Simulation summary

PBEsol ΔSCF on r²SCAN+rVV10 geometries gives a surface Co atom (bonded to 9 Co, and to Al of the adsorbate; level with the adsorbate-free surface's top heavy atom) beside intact adsorbed AlMe2Cl on adsorbate-free Co (0001) facet (θ = 1.19 nm⁻²) (remark: its lab check passed, but had no case like this; partly dissociated, with a bond stretched by over 18%; at best metastable, as a reacted form is lower; about the mean of a spin-split line) a Co 2p3/2 binding energy shift relative to the substrate peak of -0.15 eV. r²SCAN+rVV10 predicts that wurtzite GaN with Sr on 16.7% of the cation sites and Sn on 16.7% of the cation sites (stress-free, one quasi-random Ga32Sr8Sn8N48 cell) (remark: this method missed its lab check; the gap is narrow, which makes responses unsure) has an ordinary component of the high-frequency dielectric tensor, E ⊥ c of 6.39 and an εzz^∞ (z ∥ c) of 6.53. HSE06-D3(BJ)//r²SCAN+rVV10 gives the reaction NH3(g) → NH2* + H* (dissociative adsorption) at the two atoms of one dimer (bare As and bare As) on β phase of the clean GaAs(001)-c(4×4) surface (central dimer of the block, 1.28 nm² surface cell) (remark: r2SCAN+rVV10 missed its lab check on barriers) a barrier height referenced to the adsorbed state of 2.44 eV and a TS energy vs. separated reactants of 2.14 eV. HSE06-D3//r²SCAN+rVV10 predicts that SiHMe3 adsorbed on bare GaN(10-10) (coverage 1.01 per nm², reacted: split into SiC2H7 (on N) and CH3 (on Ga), 1 Si-C bond opened) (remark: not checked against measurements; other products may be lower) has a reaction energy for chemisorption from the gas, with reaction at the surface (negative = exothermic) of -2.95 eV. ωB97M-V/SMD//B3LYP-D4 predicts that the oxidation of the Ge–Si bond in the SiGe cluster model GeH2(SiH3)-SiH3 by H2O2 in aqueous solution (1 M etchant, +4 explicit H2O, multi-step oxidation) (remark: this method missed its lab check; no saddle was found, so a constrained structure stands in for it) has a Gibbs free energy of the first transition state (Si-O bond formation) relative to the separated reactants at 25 °C of 104.7 kJ mol⁻¹. TASK predicts that an S vacancy near the a-Al2O3/monolayer-MoS2 interface (1.5 Å into the 2D MoS2 monolayer from interface 1, 3 Mo nearest neighbours) (remark: one site in one model; one charge is only metastable; a broken-symmetry spin state; the same calculation in HSE06 missed its lab check) has a -1/-2 transition energy above the valence-band top of single-layer MoS2 of 2.06 eV. DFT-LDA gives TiO2:Al (rutile, 2 Al_Ti + 1 V_O in 8 f.u.) (most stable configuration found, (110)-oriented film at 50% of the strain needed to lattice-match RuO2, Cm symmetry, axes of the ideal rutile cell (a ≤ b)) (remark: not checked against measurements; the film keeps a shear from its dopants' order; undoped rutile TiO2 comes out much too soft; includes local shifts around the defects) a P_ion (formal charges) of 12.9 μC/cm2. DD-RSH-CAM predicts that Bi replacing Se in GeAsSe in Pnna, No. 52 has a Bi–Se nearest-neighbour bond length for charge +3 of 2.80 Å, a displacement of Bi from the lattice site in charge state +3 of 1.33 Å, a Bi–Ge nearest-neighbour bond length for charge +1 of 2.76 Å, a displacement of Bi from the lattice site in charge state +1 of 0.73 Å, a Bi–Ge nearest-neighbour bond length for charge 0 of 2.69 Å and a displacement of Bi from the lattice site in charge state 0 of 0.47 Å. HSE06 on r²SCAN geometries gives an H atom (neighbours Ga at 1.63 Å (which has 5 O), Ga at 1.65 Å (5 O); nearest O at 2.34 and 2.41 Å) at interstitial H (charge -1; as H on metal; nearest metals Ga at 1.6 Å, Ga at 1.6 Å, Ga at 2.5 Å, Ga at 3.1 Å and Ga at 3.3 Å) in amorphous phase of In-Ga-Zn-O with 1:4:1 cation stoichiometry (remark: such values missed their lab check, which had only other elements; a learned potential made the glass; usually not the lowest form at this charge; includes a lasting rearrangement of the glass) a ²H NMR quadrupolar coupling parameter C_Q of 0.119 MHz and a η (EFG) of 0.11. binary-encounter-Bethe (BEB) theory on G0W0 levels//ωB97X-D3(BJ) gives gaseous GaMe(nBu) (name: butyl(methyl)gallium) (remark: not checked against measurements) a total ionisation cross section σ_ion for 8 eV electrons of 0.219 Å², a total ionisation cross section σ_ion for 10 eV electrons of 0.673 Å², a total ionisation cross section σ_ion for 12 eV electrons of 1.29 Å², a total ionisation cross section σ_ion for 15 eV electrons of 3.34 Å², a total ionisation cross section σ_ion for 20 eV electrons of 7.61 Å² and a total ionisation cross section σ_ion for 30 eV electrons of 13.6 Å². r²SCAN gives interstitial Rh in a-SiOₓ with stoichiometry parameter x = 1.75 (charge state q = +3, lowest-energy site per supercell, averaged over supercells) (remark: the glass is a bond-switching model; charge or spin leaves the guest in some cells; an electronic state is unsure) a total magnetic moment of 0.0 Bohr magnetons. BEEF-vdW on rescaled rev-vdW-DF2 geometries gives Ni substituting for one Al atom at a depth of 2.9 Å in Al-terminated NiAl(100) (remark: the same calculation in rev-vdW-DF2 missed its lab check on pure metals) a segregation energy relative to the equivalent site 5.7 Å below the surface (negative if this site is favored) of -0.29 eV. PBEsol (partly with r²SCAN force constants) + T-matrix gives Ti replacing B in cubic BN (charge state +1) (remark: not checked against measurements; the defect's scattering is probably a little low; a charged defect's resonance can depend on the cell's size; from a small supercell, whose images affect the defect strongly) a lowest resonance frequency of phonon scattering from scattering phase shifts, sharp and broad resonances alike of 6.5 THz. GGA-PBEsol gives the band of the symmetric C-H stretch of CH3 bonded to Si (one mode per cell) at the reacting site after the step SiH3CH3(g) → SiH2CH3* + H* (at two bonded surface atoms (bare Ge and bare Ge)) on H-terminated Si(110) (apart from the reaction site) (simulation cell of 1.3 nm²) (remark: not checked against measurements; the product may have lower forms; rough, from few k-points) an in-plane infrared intensity Ix + Iy per cell of 1.1 km/mol. DD-RSH-CAM predicts that Na on In's site in InAl3As4 in P-43m (an ordered alloy) (remark: not converged with the cell's size) has an E_ZPL (electron capture, initial charge -1) of 1.34 eV, a Franck-Condon shift dFC for capture of an electron by a center of charge -1 of 0.30 eV, a mean phonon energy ħω for electron capture at q = -1 of 30 meV, a HR factor S, lower limit (e⁻ capture, charge state -1) of 10.3, a classical barrier for nonradiative electron capture in the -1 charge state of 0.88 eV and a photoluminescence peak energy for radiative recombination of a conduction-band electron with the defect in charge state -1 of 1.04 eV. rev-vdW-DF2 on r²SCAN+rVV10 geometries predicts that one N2 molecule in amorphous As2Se3 (remark: not checked against measurements; a learned potential made the glass) has a solution energy at the most stable site (relative to the free gas, negative if bound, median of 5 cells) of -0.10 eV. rev-vdW-DF2 gives CH3NCCH_ads → CH3N_ads + CHC_ads on ScSi(010) (Sc/Si-term., c < a < b) (remark: not checked against measurements) a reaction energy with each species adsorbed separately of 0.88 eV. GGA-PBEsol predicts that interstitial Nb at the 1/2⟨111⟩ edge dislocation in Nb in Im-3m (Burgers vector 1/2⟨111⟩, line along ⟨112⟩, glide plane (110), one defect per 8.0 Å of line) (remark: the same calculation in r2SCAN missed its lab check in other metals; may not be converged with the cell's size) has a defect–dislocation binding energy, positive for attraction of 3.36 eV. ωB97M-V//ωB97X-D3(BJ) predicts that gas-phase ligand exchange between RhCl(CO)2 and GeH4 to form RhH(CO)2 and GeH3Cl (remark: not checked against measurements) has a TS enthalpy at 298 K relative to separated reactants (singlet pathway, step 2 of 2) of -32.6 kJ mol⁻¹. r²SCAN predicts that vacancy-mediated Hf diffusion in IrSi (iridium silicide) in Pnma, No. 62 (substitutional on the Ir site, paired with an Ir vacancy, b < a < c setting) (remark: not checked against measurements; activation energies built on it missed their lab check) has an activation energy for migration in the [010] direction of 2.81 eV, an upper bound on the migration barrier for three-dimensional diffusion of 3.53 eV and an E_saddle,max (solute hops) − E_min (solute–vacancy pair) of 2.81 eV. r²SCAN with semicore states predicts that an O atom (bonded to 1 In and 2 Ga at 1.87 to 2.17 Å) in a-In-Ga-O (cation ratio In:Ga = 1:1) (quenched sample no. 7, free of defects) (remark: such values missed their lab check; a learned potential made the glass) has a ¹⁷O NMR quadrupolar coupling parameter C_Q of -3.93 MHz. optB88-vdW//rev-vdW-DF2 gives the reaction Hf(N(CH3)2)4(NH)* + H* → Hf(N(CH3)2)3(NH)* + HN(CH3)2* on Hf/N-terminated HfN(100) (remark: this method puts whole depositions too far uphill) a reaction energy with each species adsorbed separately of 0.34 eV. harmonic transition-state theory on rev-vdW-DF2 predicts that loss of N(CH3)2 from adsorbed Al(N(CH3)2)(CH3O), giving Al(CH3O)* + N(CH3)2* on Al-terminated D023-ZrAl3(110) (remark: this method missed its lab check on barriers) has a base-10 logarithm of the forward reaction rate constant in s⁻¹ at 200 °C of 4.5, a base-10 logarithm of the forward reaction rate constant in s⁻¹ at 300 °C of 6.1, a base-10 logarithm of the forward reaction rate constant in s⁻¹ at 400 °C of 7.2 and a log10 of the site-normalized backward rate constant in s⁻¹ at unit coverages, 300 °C of 6.4. GGA-PBEsol gives Ru72Mo18N10 as a non-crystalline solid (rapidly cooled from the liquid state) (remark: a learned potential made the glass) an electronic DOS N(εF) per atom of 0.85 states/(eV atom).